DFT results

DFT (PBEsol) run on perovskite SrHfO₃ with 2 substitutional Nd_Sr and 1 V_Sr in 8 formula units, lowest in energy of the configurations tested, no applied stress, space group Pm, referred to pseudocubic axes a ≤ b ≤ c (remark: not checked against measurements; includes local shifts around the defects) finished: average polar displacement of Hf along a = 0.026 angstrom, mean polar off-centring of hafnium along the b axis = 0.000 angstrom, mean polar off-centring of hafnium along the c axis = 0.028 angstrom, ionic polarization calculated from formal charges = 9.5 μC cm⁻²